First-principles data

* film of tetragonal Hf2Si(001) on tetragonal HgCdTe2(001) [zincblende (100)]: r2SCAN+rVV10 shortest interfacial contact distance 2.84 Å, interface dipole Δ 0.23 eV
* P-6m2 NbN(10-11) on R-3m Sr2NI(10-14): r2SCAN+rVV10 shortest interfacial contact distance 2.03 Å, interface dipole Δ 1.84 eV
* film of orthorhombic HfSi(110) on tetragonal Ga2AsP(001) [zincblende (100)]: r2SCAN+rVV10 shortest interfacial contact distance 2.25 Å, interface dipole Δ -0.38 eV
* film of hexagonal ZrB2(10-11) on ε-ZnO2H2(001): r2SCAN+rVV10 shortest interfacial contact distance 1.46 Å, interface dipole Δ 0.00 eV
* film of body-centered cubic Nb(111) on InSe(0001) (P6_3/mmc): r2SCAN+rVV10 shortest interfacial contact distance 2.54 Å, interface dipole Δ -1.29 eV
* film of body-centered cubic Nb(100) on rhombohedral Y6WO12(01-12): r2SCAN+rVV10 shortest interfacial contact distance 1.98 Å, interface dipole Δ 0.61 eV
* film of CsCl-type TiTc(111) on rhombohedral YOF(0001): r2SCAN+rVV10 shortest interfacial contact distance 2.42 Å, interface dipole Δ 0.84 eV
* film of rhombohedral Ni3S2(21-31) on orthorhombic Si2N2O(110): r2SCAN+rVV10 shortest interfacial contact distance 1.71 Å, interface dipole Δ -0.42 eV
* film of orthorhombic WP2(010) on triclinic HfZrO4(001) [baddeleyite (001)]: r2SCAN+rVV10 shortest interfacial contact distance 1.63 Å, interface dipole Δ 0.46 eV
* film of orthorhombic PtSi(011) on trigonal La2O3(01-11): r2SCAN+rVV10 shortest interfacial contact distance 1.66 Å, interface dipole Δ 2.37 eV
* Pm-3m ZrRu(110) on P-4m2 AlGaAs2(112) [zincblende (110)]: r2SCAN+rVV10 shortest interfacial contact distance 2.48 Å, interface dipole Δ -0.15 eV
* film of chalcopyrite-type ZnSnSb2(100) on tetragonal CdZnTe2(001) [zincblende (100)], lattice match 3: r2SCAN+rVV10 shortest interfacial contact distance 2.55 Å